We ran PBE on Cd2SSe (P3m1) and found that its lowest ω_opt(Γ) (< 0 if imaginary) is 34.61 cm⁻¹.
When IrO₂ (P4₂/mnm) (+2% uniaxial deformation along [001]) is calculated with LDA, the lowest ω_opt(Γ) (< 0 if imaginary) is 171.3 cm⁻¹.
We ran PBE on Tl₃AsSe₂S (Cm) and found that its lowest ω_opt(Γ) (< 0 if imaginary) is 23.64 cm⁻¹.
When LiPdGa₂ (Fm-3m) is calculated with MACE-MPA-0 (machine-learned potential), the lowest ω_opt(Γ) (< 0 if imaginary) is 126.5 cm⁻¹.
We ran r2SCAN on Cd₃S₂Te (P-3m1) and found that its lowest ω_opt(Γ) (< 0 if imaginary) is 51.48 cm⁻¹.
We ran PET-MAD-S 1.6 (machine-learned potential) on Pb5S2Se2Te (I4mm) and found that its lowest ω_opt(Γ) (< 0 if imaginary) is -57.14 cm⁻¹.
When In₄P₂AsBi (R3m) is calculated with SevenNet-l3i5 (machine-learned potential), the lowest ω_opt(Γ) (< 0 if imaginary) is 26.23 cm⁻¹.
We ran PBE on a sheet of BiInSe₃ (in-plane strain: -1.6%, biaxial) and found that its lowest ω_opt(Γ) (< 0 if imaginary) is 27.75 cm⁻¹.
We ran PBEsol on GaN (+1% uniaxial deformation along [0001]) and found that its lowest ω_opt(Γ) (< 0 if imaginary) is 137.4 cm⁻¹, its average high-frequency dielectric constant is 5.885 and its isotropically averaged refractive index n(λ → ∞) is 2.426. Experimentally, unstrained GaN (P63mc) has an electronic permittivity of 5.35. Experimentally, unstrained GaN (hexagonal, P63mc) has a refractive index of 2.4.
When Al2AsP (P-4m2) (+1.5% uniaxial strain along [001]) is calculated with PBE+D3(BJ), the lowest ω_opt(Γ) (< 0 if imaginary) is 115.6 cm⁻¹ and the average high-frequency dielectric constant is 8.713.
We ran PET-OMat-S+D3(BJ) (machine-learned potential) on Zn2SeTe (P3m1) and found that its lowest ω_opt(Γ) (< 0 if imaginary) is 23.60 cm⁻¹.
When B2 AuZn (Pm-3m) (+2% biaxial strain in the (001) plane, other dimensions held) is calculated with PET-MAD-S 1.6 (machine-learned potential), the lowest ω_opt(Γ) (< 0 if imaginary) is 111.7 cm⁻¹.
We ran LDA on Cd₂AsBr (P3m1) and found that its lowest ω_opt(Γ) (< 0 if imaginary) is 28.48 cm⁻¹.
We ran PET-MAD-S 1.6 (machine-learned potential) on SiGe (Pmna) (-3% biaxial strain in the (001) plane, other dimensions held) and found that its lowest ω_opt(Γ) (< 0 if imaginary) is 77.52 cm⁻¹.
When Be₂Ge (Fm-3m) is calculated with PBEsol, the lowest ω_opt(Γ) (< 0 if imaginary) is 366.5 cm⁻¹.
We ran PBEsol on beta-Sn₃N₄ and found that its lowest ω_opt(Γ) (< 0 if imaginary) is 34.58 cm⁻¹.
We ran PET-OMAD-S (machine-learned potential) on GaAlSb2 (P3m1) and found that its lowest ω_opt(Γ) (< 0 if imaginary) is 43.51 cm⁻¹.
When ordered Si₀.₁₂₅Ge₀.₈₇₅ (Pmm2) is calculated with PBE, the lowest ω_opt(Γ) (< 0 if imaginary) is 73.32 cm⁻¹.
When 1T-HfSe₂ (P-3m1) (ε_biax = +0.8% in the (0001) plane) is calculated with optB88-vdW, the lowest ω_opt(Γ) (< 0 if imaginary) is 90.66 cm⁻¹.
When ordered In₀.₅Ga₀.₅Se (P-3m1) is calculated with PET-OMAD-S+D3(BJ) (machine-learned potential), the lowest ω_opt(Γ) (< 0 if imaginary) is 21.73 cm⁻¹.
When Ga8P3NAs4 (R3m) is calculated with GFN1-xTB (tight binding), the lowest ω_opt(Γ) (< 0 if imaginary) is 50.84 cm⁻¹.
We ran PBEsol on GeSiN₂O (Cc) (+1% uniaxial deformation along [010]) and found that its lowest ω_opt(Γ) (< 0 if imaginary) is 161.3 cm⁻¹, its average high-frequency dielectric constant is 3.705 and its isotropically averaged refractive index n(λ → ∞) is 1.925.
We ran MACE-MPA-0 (machine-learned potential) on HfTa₃Si₄ (Pmm2) and found that its lowest ω_opt(Γ) (< 0 if imaginary) is -68.64 cm⁻¹.
We ran PBEsol on LaHg2 (P6/mmm) (remark: doubtful) and found that its lowest ω_opt(Γ) (< 0 if imaginary) is 46.87 cm⁻¹.